Simulation summary

We ran PBEsol on r²SCAN+rVV10 geometries on a wurtzite-type Al0.67Sc0.33N(0001) capacitor with Ti-terminated TiN(111) electrodes at zero bias (8 cation planes thick, ordered alloy with zigzag chains of the rarer cation, rock-salt TiN strained to fit the film, single domain, with Al in place of the metal of the electrode's first plane at its top interface, polarized toward the top interface) (remark: not checked against measurements; the electrode is strained by up to 5.6%) and found that its out-of-plane electric field E_film (negative if opposed to the polarization P) is 4.8 MV/cm.